First-principles data

Mn₂TiAs₄ (C2/m) by HSE06 => calculated band gap 0.00 eV
Al₅CuTe₈ (P4̄2m) by HSE06 => calculated band gap 1.61 eV